DFT results

compound & method & remark & result \\
\hline
CHCHCHC adsorbed on Si/Ti-terminated C54-TiSi2(131) (axes a < b < c) & rev-vdW-DF2 & - & d(C_ads–Si_surf), shortest 1.84 Å; d(C_ads–Ti_surf), shortest 2.26 Å; longest C–C bond in the adsorbed species 1.46 Å; maximum C-H bond length within the adsorbate 1.11 Å \\
surface-bound CHOH on silicon-terminated tetragonal MoSi$_{2}$(112) & rev-vdW-DF2 & the surface itself rearranges & d(C_ads–Si_surf), shortest 1.94 Å; intramolecular C–H bond length of the adsorbed species 1.10 Å; intramolecular C–O bond length of the adsorbed species 1.39 Å; intramolecular O–H bond length of the adsorbed species 0.98 Å \\
CH$_{2}$CCHCCH$_{2}$ surface species on NiSi(010) with Ni and Si in the outermost layer (axis lengths b < a < c) & rev-vdW-DF2 & - & d(C_ads–Si_surf), shortest 1.91 Å; d(C_ads–Ni_surf), shortest 2.08 Å; longest C–C bond in the adsorbed species 1.51 Å \\